Calculated properties

Task: estimate the CHGNet 0.3.0 (machine-learned potential) result for ordered Ba0.5Sr0.5TiO3 (No. 99) (-1.5% biaxial strain in the (001) plane).
Answer: volume 12.9 Å3/atom

Task: estimate the PBEsol result for Ga5BAs6 (No. 156).
Answer: c44 40.20 GPa, polycrystalline Poisson's ratio ν (Hill average) 0.260, Vickers hardness predicted by an empirical model 6.598 GPa, isotropic aggregate VP 5.081 km/s, isotropic aggregate VS 2.896 km/s and θD^el 344.7 K

Task: estimate the r2SCAN+D4 result for Al2SeS (P-6m2) (+4.5% biaxial strain in the (0001) plane, other dimensions held).
Answer: directional harmonic mean hole mass ⟨1/mh*⟩⁻¹ 0.602 mₑ

Q: What does LDA (VWN) give for ZnGeN2 (zinc germanium dinitride) (No. 187) (remark: doubtful)?
A: The electronic DOS in a window of about ±0.2 eV centered on the Fermi energy is 0.338 states/eV per atom.